According to r2SCAN, IrGaSi6 (space group R-3m) has a shear modulus of 54 GPa and a Young's modulus of 139 GPa.
According to r2SCAN, L12 AlCu3 has a shear modulus of 45 GPa.
According to r2SCAN+rVV10, triclinic SnIn2Cu2S5 (space group P1) has a shear modulus of 23 GPa and a Young's modulus of 61 GPa.
At the r2SCAN+rVV10 level, monoclinic PtRuSb6 (space group C2/m) shows a shear modulus of 62 GPa and a Young's modulus of 154 GPa.
According to r2SCAN, monoclinic Te5Se (space group C2/c) has a shear modulus of 5.7 GPa and a Young's modulus of 14.5 GPa.
According to r2SCAN+D4, rhombohedral GeSiAs (space group R-3m) has a shear modulus of 30 GPa and a Young's modulus of 72 GPa.
At the r2SCAN level, LiBePS4 (space group I-4) shows a shear modulus of 23 GPa and a Young's modulus of 58 GPa.
At the r2SCAN+rVV10 level, Sb2O2ClF (space group Pc) shows a shear modulus of 12 GPa and a Young's modulus of 30 GPa.
At the r2SCAN+U level, HfVO3 (space group R-3) shows a shear modulus of 72 GPa and a Young's modulus of 190 GPa.
According to r2SCAN, pyrite-type OsTe2 has a shear modulus of 98 GPa and a Young's modulus of 239 GPa.
According to r2SCAN, monoclinic RuTiYO6 (space group C2/m) has a shear modulus of 72 GPa and a Young's modulus of 188 GPa.
At the r2SCAN+rVV10 level, rhombohedral Sn2O3 (space group R-3) shows a shear modulus of 24 GPa and a Young's modulus of 59 GPa.
According to r2SCAN+U, LiNbO3-type TiNiO3 has a shear modulus of 85 GPa and a Young's modulus of 223 GPa.
According to r2SCAN+rVV10, LiLa3Y3Al3Se14 (space group P1) has a shear modulus of 27 GPa and a Young's modulus of 70 GPa.
At the r2SCAN level, orthorhombic Sn4BiPTe4 (space group Pnma) shows a shear modulus of 12 GPa and a Young's modulus of 31 GPa.
According to LDA, hexagonal MoWU4 (space group P6/mmm) has a shear modulus of 102 GPa and a Young's modulus of 265 GPa.
According to r2SCAN, rhombohedral Zr3O (space group R-3c) has a shear modulus of 64 GPa and a Young's modulus of 166 GPa.
According to r2SCAN, hexagonal Cd2Ca3Sr (space group P6/mmm) has a shear modulus of 7 GPa and a Young's modulus of 20 GPa.
According to r2SCAN, orthorhombic Fe2TlTe2 (space group Cmmm) has a shear modulus of 17 GPa and a Young's modulus of 43 GPa.
According to r2SCAN, cubic CdPdAs (space group F-43m) has a shear modulus of 9 GPa and a Young's modulus of 26 GPa.
According to r2SCAN+rVV10, hexagonal BeTi2Hf3Sb3 (space group P63/mcm) (NM calculation) has a shear modulus of 91.5 GPa and a Young's modulus of 224 GPa.
At the r2SCAN+rVV10 level, hexagonal Hf3C2Te (space group P63/mmc) shows a shear modulus of 123 GPa and a Young's modulus of 301 GPa.
According to r2SCAN, rhombohedral BiY2S (space group R-3m) has a shear modulus of 46 GPa and a Young's modulus of 113 GPa.
At the r2SCAN+U level, brownmillerite Co2La2O5 shows a shear modulus of 38 GPa and a Young's modulus of 104 GPa.
At the r2SCAN+rVV10 level, orthorhombic InZn2OF5 (space group Cmmm) shows a shear modulus of 38 GPa and a Young's modulus of 103 GPa.
According to r2SCAN, trigonal Cu2Li5Ge2 (space group P-3m1) has a shear modulus of 41 GPa and a Young's modulus of 94 GPa.
At the r2SCAN level, hexagonal Re2WC2 (space group P63/mmc) shows a shear modulus of 282 GPa and a Young's modulus of 690 GPa.
At the r2SCAN level, tetragonal Ru2LaSi2 (space group I4/mmm) shows a shear modulus of 80 GPa and a Young's modulus of 197 GPa.
At the r2SCAN level, tetragonal TiMg3O3N (space group P4/mmm) shows a shear modulus of 152 GPa and a Young's modulus of 360 GPa.
According to r2SCAN+rVV10, cubic Sc2Ge2O7 (space group Fd-3m) has a shear modulus of 139 GPa and a Young's modulus of 350 GPa.
At the r2SCAN+rVV10 level, orthorhombic CdPbSiS4 (space group P212121) shows a shear modulus of 14 GPa and a Young's modulus of 38 GPa.
At the r2SCAN+U level, monoclinic MoNbO4 (space group P2/c) shows a shear modulus of 67 GPa and a Young's modulus of 182 GPa.